Calculated properties

At the PBEsol level, Fe$_{3}$Cu$_{4}$ (No. 146) (+3% biaxial strain in the (10-10) plane) shows a length of lattice vector c of 6.355 Å, a D$_{calc}$ of 8.598 g/cm3, an average distance from each atom to its closest neighbor of 2.441 Å, a shortest Cu nearest-neighbour distance of 2.460 Å, a longest Cu bond length in the first coordination shell of 2.611 Å and a strain along the (10$\bar{1}$0) plane normal of -2.080 %.
According to PBEsol+DMFT, ordered CuVSe$_{1.5}$S$_{1.5}$ (No. 6) (-1.5% uniaxial strain along [001]) has a largest long-lived d-shell local moment in the paramagnetic state of 0.365 μ_B, a largest equal-time local magnetic moment of any d shell of 1.857 μ_B and a quasiparticle mass renormalisation of 1.232.
At the LC-ωPBE level, RbNiO$_{6}$I (No. 149) shows a calculated band gap E$_{g}$ of 8.5 eV.
According to LDA, CsZn2I5 (C2) (remark: doubtful: it includes the strain energy of another functional's geometry) has a ΔE$_{f}$ of -1.1 eV/atom.
According to r2SCAN, pyrochlore bismuth pyrostannate (No. 227) (+2% biaxial strain in the (110) plane) has a strain-induced change in total energy of 9.241 meV/atom and a half-trace of the in-plane stress tensor (compression negative) of 5.587 GPa.
At the rSCAN level, L12 TiPt3 (Pm-3m) (remark: doubtful) shows a DOS near E$_{F}$ (about ±0.2 eV) of 0.394 states/eV per atom and an average Fermi velocity of 2.612 10⁵ m/s.
According to r2SCAN+rVV10, Nb$_{2}$Sn$_{3}$S$_{2}$Se$_{8}$ (No. 156) has a calculated band gap E$_{g}$ of 0.0 eV.
According to PBEsol, ordered In$_{0.375}$Ga$_{0.625}$As (No. 160) (R3m order with 25% unlike pairs) has an energy per atom referenced to the R3m-ordered phase with 38% unlike pairs of -0.410 meV/atom.
At the HSE06 level, Ga5Al2N7 (Imm2) (Imm2 order with 48% unlike pairs) shows a calculated direct gap E$_{g}$,dir of 3.603 eV.
At the r2SCAN level, Co2Ni2SnSi (Pmc21) (remark: doubtful: it includes the strain energy of another functional's geometry) shows a ΔE$_{f}$ of -0.1 eV/atom.
At the r2SCAN+D3(BJ) level, C20H16Br2 (P-1) (at 1.5 GPa) shows a calculated band gap E$_{g}$ of 3.1 eV.
According to HSE06, CaLaGaSi (No. 38) has an aggregate shear-wave velocity V$_{S}$ of 2.973 km s⁻¹ and a Debye temperature from elastic constants of 330.1 K.